Ga2Al2NAs3 (No. 115)
functional: TM
theoretical smallest direct gap: 0.582 eV

CdSe (No. 194)
functional: HSE06
remark: doubtful
theoretical smallest direct gap: 0.868 eV
lab value: CdSe (P63mc): band gap = 1.74 eV (300 K)